Q: What does DFT (LDA) give for MgO (space group #194) (remark: doubtful: it includes the strain energy of another functional's geometry)?
A: The E − E$_{WZ}$ is 482.4 meV/atom.

Q: What does DFT (LDA) give for TlSe (space group #194) (NiAs-type starting geometry)?
A: The density of states within about 0.2 eV of the Fermi energy is 0.304 states/eV per atom and the relative energy E$_{rel}$ (reference: I4/mcm structure) is -7.09 meV/atom.

Task: estimate the DFT-r2SCAN result for Cd$_2$Zn$_2$S$_3$Se (space group #160) (ε = +3% along [0001], all other strain components zero).
Answer: calculated direct gap E$_g$,dir 0.801 eV

Q: What does TPSS give for ordered Sc$_{0.75}$Ga$_{0.25}$N (space group #166)?
A: The mean atomic volume is 11.0 Å³ per atom.